Simulation summary

[PBEsol on HSE06 geometries] c-indium oxide, complex of Al incorporated on the In sublattice and Mo incorporated on the In sublattice, charge +2, spin 1/2, on the In site with 6 O at a mean 2.18 Å and the In site with 6 O at a mean 2.19 Å, about C1 symmetry, nucleus: In with 6 O at 2.11 to 2.28 Å, 3.38 Å from the atom with the most spin (remark: the isotropic part lacks core polarization): isotropic ¹¹⁵In hyperfine coupling a = 481 MHz, axial ¹¹⁵In hyperfine coupling b (A∥ = a + 2b) = 5.47 MHz
[HSE06] zinc-blende indium phosphide, Na incorporated on the In sublattice, charge -1, spin 1/2, about C3v symmetry, nucleus: In with 4 P at 2.50 to 2.58 Å, 5.17 Å from the atom with the most spin, mean of 6 alike (remark: the isotropic part lacks core polarization): isotropic ¹¹⁵In hyperfine coupling a = -6.02 MHz, axial ¹¹⁵In hyperfine coupling b (A∥ = a + 2b) = -0.21 MHz